Q: What does RPBE give for Si diffusion along the coherent interface of Rh(111) with Ru(0001) (matched at 1:1 surface cells, rotated by 0°, Ru strained by -0.6% and -0.6%) (remark: the same calculation in r2SCAN missed its lab check; an idealized interface)?
A: The activation energy for migration of the Si–vacancy pair on Rh sites along [-101] is 0.88 eV and the activation energy for migration of the Si–vacancy pair on Rh sites along [1-21] is 0.88 eV.